First-principles data

transition-state theory on r2SCAN+rVV10 run on α-cristobalite SiO2(101) with a single-silanol density of 4.9 nm⁻², reaction O-Si(SiCl3)Cl2* + glycol → O-Si(SiCl3)Cl(OCH2CH2OH)* + HCl (co-reactant's ligand exchange; following O-H* + Si2Cl6 → O-Si(SiCl3)Cl2* + HCl; the grafted Si is bonded to one O of the surface; SiCl3 = trichlorosilyl), computational cell spanning 1.63 nm^2 (remark: this method missed its lab check on barriers; a higher saddle may lie on the way) finished: base-10 log of the elementary-step rate constant, in s⁻¹, from the adsorbed initial state at 400 °C = 8.6
transition-state theory on HSE06-D3(BJ)//r2SCAN+rVV10 run on NH2/H-terminated Si(100)-(2×1) (one of each per dimer, all NH2 on one side of the row), etch step (*Si)2(*SiH)Si(NH2) + HF(g) + HF(g) → (*Si)2SiF(NH2) + *SiH2 + HF(g) (HF breaking the Si-Si dimer bond, with a second HF as the proton's relay), lateral cell size: 1.18 nm² (remark: r2SCAN+rVV10 missed its lab check on barriers; a higher saddle may lie on the way; the relay never takes the proton) finished: log base 10 of the per-second reaction rate constant of the adsorbed species at 25 °C = -18.7, log base 10 of the per-second reaction rate constant of the adsorbed species at 250 °C = -4.4, log base 10 of the per-second reaction rate constant of the adsorbed species at 600 °C = 3.4
transition-state theory on r2SCAN+rVV10 run on hydroxylated m-HfO2(-111) slab carrying 2.3 terminal OH and 2.3 bridging OH groups per square nanometre, reaction O-H* + SnI4 → O-SnI3* + HI (first ligand exchange), computational cell spanning 1.31 nm^2 (remark: this method missed its lab check on barriers; the products lie above the transition state) finished: log10 of k in s⁻¹ for the step from an intermediate over the barrier at 100 °C = 1.4, log10 of k in s⁻¹ for the step from an intermediate over the barrier at 200 °C = 4.0, log10 of k in s⁻¹ for the step from an intermediate over the barrier at 300 °C = 5.7, log10 of k in s⁻¹ for the step from an intermediate over the barrier at 400 °C = 6.9
transition-state theory on r2SCAN+rVV10 run on otherwise clean Si(001)-2×1, with its top layer of Ge, reaction SbH* → Sb* + H* (decomposition of an adsorbed fragment; the group's H moves to a surface Ge atom that is bonded to its site) bridging neighbouring atoms of two dimers in one row (Ge and Ge), 2.36 nm² cell (remark: this method missed its lab check on barriers; a state with two lone dangling bonds may have a lower, spin-polarized form) finished: log10 of the first-order rate constant for barrier crossing in 1/s at 400 °C = 8.0, log10 of the first-order rate constant for barrier crossing in 1/s at 600 °C = 9.1, log10 of the first-order rate constant for barrier crossing in 1/s at 800 °C = 9.8, log10 of the first-order rate constant for barrier crossing in 1/s at 1000 °C = 10.3
transition-state theory on RPBE//r2SCAN+rVV10 run on H-terminated Ge(110) (one H per surface Ge atom), etch step (*Ge)(*GeH)GeF2 → the surface without it + GeF2(g) (GeF2 leaving; once the site has reacted with 1 HF), lateral cell size: 1.36 nm² (remark: r2SCAN+rVV10 missed its lab check on barriers) finished: log10 of the first-order rate constant (s⁻¹) for crossing the reaction barrier at 25 °C = -4.9, log10 of the first-order rate constant (s⁻¹) for crossing the reaction barrier at 250 °C = 3.2, log10 of the first-order rate constant (s⁻¹) for crossing the reaction barrier at 600 °C = 7.6
transition-state theory on r2SCAN+rVV10 run on amorphous Si3N4 with 4.3 NH2 and 4.3 NH per nm², etch step (*N)2(*NH)Si(NH2) + HF(g) + NH3(g) → (*N)2(*NH)SiF + NH3(g) + NH3(g) (HF replacing NH2, with NH3 as the proton's relay), at the Si that starts bonded to N at 1.71, N at 1.71, N at 1.81 and N at 1.85 Å, whose 1.71 Å bond breaks, 1.16 nm² cell (remark: this method missed its lab check on barriers; a proton is already shared or passed in the adsorbed state; its edge-sharing tetrahedra may be unusually reactive; one patch of a glass that a learned potential made; one site of one small amorphous model; the surface is metastable, as it has a lower form) finished: log base 10 of the per-second reaction rate constant of the adsorbed species at 25 °C = -6.5, log base 10 of the per-second reaction rate constant of the adsorbed species at 250 °C = 2.2, log base 10 of the per-second reaction rate constant of the adsorbed species at 600 °C = 6.8
transition-state theory on HSE06-D3(BJ)//r2SCAN+rVV10 run on hydroxylated α-Al2O3(0001), with 15.3 bridging OH per nm², reaction O-H* + SnCl4 → O-SnCl3* + HCl (first ligand exchange), 1.37 nm² cell (remark: r2SCAN+rVV10 missed its lab check on barriers; the products lie above the transition state) finished: base-10 log of the elementary-step rate constant, in s⁻¹, from the adsorbed initial state at 100 °C = 4.8, base-10 log of the elementary-step rate constant, in s⁻¹, from the adsorbed initial state at 200 °C = 6.4, base-10 log of the elementary-step rate constant, in s⁻¹, from the adsorbed initial state at 300 °C = 7.5, base-10 log of the elementary-step rate constant, in s⁻¹, from the adsorbed initial state at 400 °C = 8.2
transition-state theory on ωB97M-V//r2SCAN+rVV10 run on hydroxylated β-Ga2O3 substrate, (010) face, OH site density 5.8 nm^-2 (terminal) and 5.8 nm^-2 (bridging), reaction O-H* + Ti(NMe2)4 → O-Ti(NMe2)3* + HNMe2 (first ligand exchange), 1.37 nm² simulation cell (remark: r2SCAN+rVV10 missed its lab check on barriers; a lower path may exist) finished: log10[k(100 °C)/s⁻¹], starting from the adsorbed state = 11.2, log10[k(200 °C)/s⁻¹], starting from the adsorbed state = 11.4, log10[k(300 °C)/s⁻¹], starting from the adsorbed state = 11.6, log10[k(400 °C)/s⁻¹], starting from the adsorbed state = 11.7